LaYAl2O6 [R32, no. 155], +1.2% uniaxial strain along [0001]
functional: vdW-DF-cx
theoretical band gap: 4.60 eV

SnSSe, sheet
functional: PBEsol
theoretical band gap: 0.80 eV

indium(II) sulfide, two-dimensional (2D) nanosheet, +3.2% uniaxial strain in its plane, at right angles to a shortest lattice vector, other dimensions held
functional: r2SCAN
theoretical band gap: 1.89 eV

ordered MoSe0.75Te1.25 [Pm, no. 6], -1% biaxial strain in the (001) plane
functional: rev-vdW-DF2
theoretical band gap: 0.71 eV